First-principles data

According to PET-OMat-S (machine-learned potential), MgCd2Hg2S5 in R3m has a volume of 26 Å³ per atom. According to PBEsol, CsCl-type cobalt monosilicide in Pm-3m (+1% [111] uniaxial strain) has a volume of 10 Å³ per atom.